Q: What does hybrid DFT (HSE06) give for Li3Cr2TiS6 (C2/m)?
A: The calculated minimum direct energy gap is 1.80 eV.